Task: estimate the PBE0-D3(BJ)//ωB97X-D3(BJ) result for the gas-phase ion-pair formation e⁻ + BMe2(NEtMe) → BMe(NEtMe)⁺ + CH3⁻ + e⁻ (remark: not checked against measurements).
Answer: thermochemical threshold energy at 0 K 9.87 eV

Q: What does ωB97M-V//ωB97X-D3(BJ) give for dissociative electron ionisation of isolated Ni(C2H4)(CO)2 (products: Ni(CO)2, C2H4⁺, 2 e⁻) (remark: not checked against measurements)?
A: The thermochemical threshold energy at 0 K is 11.60 eV.

Q: What does ωB97M-V//ωB97X-D3(BJ) give for the gas-phase DEA channel Si2H5 + e⁻ → SiH2 + SiH3⁻ (remark: not checked against measurements)?
A: The thermochemical threshold energy at 0 K is 0.86 eV.

Q: What does r2SCAN-D4//ωB97X-D3(BJ) give for the gas-phase dissociative electron attachment e⁻ + HfCpBr → HfBr + Cp⁻ (remark: not checked against measurements; a ground state's spin is unsure)?
A: The thermochemical threshold energy at 0 K is 3.08 eV.